First-principles data

* OH-covered a-HfO<sub>2</sub> (6.7 per nm²), one impact of a neutral 25 eV Ar atom, at normal incidence, lateral offsets 1.81 Å from H (0.8 Å down from the top) and 1.95 Å from O (1.2 Å down from the top), surface at 0 K, at F<sub>max</sub> on the projectile: r2SCAN+rVV10 on r2SCAN geometries (remark: not checked against measurements; one trajectory, not a mean; a learned potential made the glass) P.E. w.r.t. the resting slab and a non-interacting projectile 13.06 eV
* pristine W(110), one impact of a neutral 50 eV Ar atom, θ = 0°, trajectory passing 1.57 Å from one outermost W and 1.69 Å from a second outermost W, substrate at 0 K, snapshot at the projectile's peak force: DFT-r2SCAN (remark: not checked against measurements; one trajectory, not a mean) P.E. w.r.t. the resting slab and a non-interacting projectile 33.40 eV
* (0001) face of β-Si<sub>3</sub>N<sub>4</sub> with 6.0 × 10¹⁴ OH/cm² and 6.0 × 10¹⁴ NH/cm², one impact of a neutral 25 eV Ar atom, incident along the normal, on a line that passes 1.51 Å from H 1.1 Å above the top and 0.44 Å from H 0.5 Å above the top, slab at 0 K, at the moment of the greatest force on the projectile: HSE06 on r2SCAN geometries (remark: not checked against measurements; one trajectory, not a mean) P.E. w.r.t. the resting slab and a non-interacting projectile 9.90 eV
* bare (100)-oriented TiN surface, one impact of a neutral 5 eV Cl atom, normal incidence, impact parameter 1.08 Å to a topmost N and 1.12 Å to Ti at 0.2 Å below the top, T = 0 K, at maximum force on the projectile: PBEsol on r2SCAN geometries (remark: not checked against measurements; one trajectory, not a mean) P.E. w.r.t. the resting slab and a non-interacting projectile 2.13 eV
* self-supported h-BN sheet one atomic layer thick, one impact of a neutral 5 eV H atom, incident along the normal, on a line that passes 0.71 Å from B at the top and 0.73 Å from N at the top, slab at 0 K, at the moment of the greatest force on the projectile: DFT-r2SCAN (remark: not checked against measurements; one trajectory, not a mean) P.E. w.r.t. the resting slab and a non-interacting projectile 4.53 eV
* F-exchanged α-quartz SiO<sub>2</sub>(0001) (9.7 geminal silanols per nm², 9.7 OH→F exchanges per nm²), one impact of a neutral 25 eV Ar atom, normal incidence, b(F) = 1.19 Å and b(Si) = 1.39 Å, with F 1.3 Å above the top and Si at it, T<sub>s</sub> = 0 K, taken at maximum projectile force: DFT-r2SCAN (remark: not checked against measurements; one trajectory, not a mean) P.E. w.r.t. the resting slab and a non-interacting projectile 5.09 eV
* H-terminated Si(111) with 7.8 H per nm² replaced by F, one impact of a neutral 25 eV Ar atom, normal incidence, b(F) = 1.72 Å and b(Si) = 1.72 Å, with F 1.6 Å above the top and Si at it, T<sub>s</sub> = 0 K, taken at maximum projectile force: PBEsol on r2SCAN geometries (remark: not checked against measurements; one trajectory, not a mean) P.E. w.r.t. the resting slab and a non-interacting projectile 13.15 eV